PBE0-D3(BJ)//ωB97X-D3(BJ) run on the gas-phase dissociative ionization e⁻ + YCl3(thf) → YCl3 + THF⁺ + 2 e⁻, thf: tetrahydrofuran (remark: not checked against measurements) finished: 0 K thermochemical threshold energy = 10.60 eV
B2GP-PLYP-D3(BJ)//ωB97X-D3(BJ) run on gas-phase ion-pair formation e⁻ + VH(OEt)3 → V(OEt)3⁺ + H⁻ + e⁻ (remark: not checked against measurements) finished: 0 K thermochemical threshold energy = 7.80 eV